LAK on r2SCAN geometries predicts that an O atom (bonded to 2 Ga and 1 Zn; 2.85 Å from the defect) at an O vacancy holding one H (charge +1; as H on metal; the missing O was bonded to 3 Ga; nearest metals Ga at 1.9 Å, Ga at 2.0 Å, Ga at 2.1 Å, Ga at 3.0 Å and Ga at 3.5 Å) in non-crystalline Ga-Zn oxide of metal composition Ga:Zn = 5:1 (remark: such values missed their lab check; a learned potential made the glass) has a ¹⁷O quadrupolar coupling constant C_Q of 4.98 MHz.